Task: estimate the HSE06 result for the (110) surface plane of Pt₃CuAl₂ [#123] (d_slab = 6.0 Å).
Answer: work function 4.9 eV